Computed values

CHGNet 0.3.0 (machine-learned potential) gives La2Hf2O7 (space group C2/m) a shear modulus (Hill average) of 24.01 GPa, a Young's modulus (Hill average) of 66.68 GPa, a Poisson's ratio (Hill average) of 0.389, a longitudinal speed of sound in a polycrystal of 4.625 km/s, a transverse speed of sound in a polycrystal of 1.974 km/s and an elastic Debye temperature of 252.1 K.